Relaxed structures from a DFT study of Nb on Hf's site next to Zr on Hf's site in HfO2 (P21/c)

They can include metastable forms, forms that only their symmetry keeps from distorting, and reference structures, such as a clean host or a free molecule. Many lattices were held, and may come from another functional. Learned potentials proposed many of the starting structures, and made any amorphous part.

A supercell with the defect (46 Hf, 1 Nb, 96 O and 1 Zr atoms, charge +1), relaxed in r2SCAN:
144
Lattice="-4.2489 10.3633 -5.2169 4.2489 10.3633 5.2169 11.0918 -5.1816 -5.2374" pbc="T T T"
Nb 7.758 5.424 -8.947
O 6.227 6.479 -8.009
O 6.681 3.874 -7.733
O 6.64 9.014 -7.728
O 8.456 6.034 -7.091
O 3.393 6.078 -7.05
O 8.483 0.877 -7.042
O 8.488 11.236 -7.043
Hf 5.084 10.153 -6.751
Hf 5.084 4.955 -6.75
Hf 7.305 2.379 -6.317
Hf 2.194 7.56 -6.317
Hf 7.303 7.568 -6.318
O 9.029 -1.723 -6.042
O 3.901 3.475 -6.022
O 9.021 3.472 -6.043
O 9.021 8.638 -6.042
O -1.21 8.655 -6.016
O 3.902 8.66 -6.024
O 10.847 1.258 -5.353
O 5.739 6.445 -5.368
O 10.838 6.434 -5.357
O 10.856 11.641 -5.351
O 10.874 -3.943 -5.326
O 5.734 1.258 -5.341
O 0.609 6.454 -5.333
O 0.612 11.625 -5.332
O 5.744 11.623 -5.344
O 6.221 3.923 -5.117
O 1.107 9.109 -5.11
O 6.228 9.103 -5.118
O 8.064 6.877 -4.455
O 8.055 1.716 -4.436
O 2.944 6.885 -4.435
O -2.196 12.008 -4.369
O 2.938 12.075 -4.427
O 8.062 12.081 -4.428
Hf 9.757 -2.363 -4.155
Hf 4.652 2.803 -4.136
Hf 9.77 2.804 -4.144
Hf -0.46 7.979 -4.147
Hf 4.653 7.989 -4.142
Hf 9.767 7.99 -4.145
Hf -0.431 13.181 -4.117
Hf 4.656 13.172 -4.14
Hf 9.772 13.175 -4.132
Hf 6.869 0.219 -3.712
Hf 11.983 0.215 -3.714
Hf 1.759 5.4 -3.705
Hf 6.874 5.395 -3.711
Hf 11.984 5.395 -3.715
Hf 1.758 10.581 -3.706
Hf 6.872 10.583 -3.707
Hf 11.981 10.581 -3.712
Hf 6.873 15.762 -3.709
O 8.584 -0.875 -3.426
O 3.459 4.288 -3.4
O 8.588 4.3 -3.422
O -1.728 9.515 -3.436
O 3.458 9.474 -3.411
O 8.583 9.482 -3.424
O 3.472 14.668 -3.413
O 8.586 14.661 -3.414
O 5.301 1.332 -2.729
O 10.422 1.331 -2.738
O 0.19 6.516 -2.729
O 5.301 6.508 -2.741
O 10.421 6.517 -2.739
O 0.171 11.691 -2.727
O 5.298 11.695 -2.732
O 10.417 11.71 -2.732
O 5.308 16.877 -2.728
O 5.791 -1.332 -2.507
O 5.787 3.848 -2.502
O 10.911 3.848 -2.51
O 0.667 3.854 -2.511
O 0.616 9.032 -2.514
O 5.784 9.03 -2.505
O 10.904 9.036 -2.513
O 0.676 14.207 -2.504
O 5.792 14.213 -2.505
O 2.506 0.874 -1.808
O 7.622 0.882 -1.824
O 2.502 6.054 -1.813
O 7.625 6.067 -1.83
O 12.74 6.059 -1.828
O 2.493 11.234 -1.815
O 7.621 11.245 -1.823
O 2.508 16.428 -1.814
Hf 4.228 -0.216 -1.531
Hf -0.898 4.973 -1.526
Hf 4.218 4.964 -1.528
Hf 9.336 4.965 -1.535
Hf 4.216 10.145 -1.527
Hf 9.333 10.148 -1.533
Hf -0.892 10.151 -1.51
Hf -0.89 15.333 -1.521
Hf 4.225 15.329 -1.531
Zr 1.319 2.387 -1.122
Hf 6.441 2.374 -1.098
Hf 11.562 2.377 -1.099
Hf 1.319 7.555 -1.092
Hf 6.44 7.556 -1.101
Hf 11.548 7.557 -1.107
Hf 1.324 12.737 -1.089
Hf 6.435 12.736 -1.097
Hf 1.337 17.913 -1.093
O 3.036 3.457 -0.771
O 8.15 3.474 -0.807
O 13.303 3.46 -0.811
O 3.029 8.65 -0.804
O 8.15 8.656 -0.807
O 3.034 13.832 -0.81
O 4.871 6.438 -0.125
O 9.987 6.44 -0.126
O 4.865 11.622 -0.122
O 0.239 3.926 0.119
O 5.354 3.922 0.114
O 10.478 3.924 0.099
O 0.245 9.107 0.11
O 5.349 9.104 0.112
O 10.475 9.104 0.098
O 0.237 14.295 0.11
O 5.353 14.296 0.102
O 0.282 19.531 0.175
O 2.074 6.885 0.793
O 7.191 6.894 0.787
O 12.312 6.887 0.776
O 2.064 12.081 0.796
O 7.184 12.073 0.792
O 2.072 17.27 0.806
Hf 3.785 7.984 1.083
Hf 8.904 7.989 1.076
Hf 3.781 13.174 1.073
Hf 6.013 5.403 1.51
Hf 6.006 10.574 1.513
O 2.593 4.275 1.817
O 2.607 9.483 1.809
O 7.717 9.481 1.805
O 2.604 14.675 1.801
O 4.437 6.506 2.487
O 4.427 11.693 2.484
O 4.919 9.026 2.738
Hf 3.352 10.15 3.689
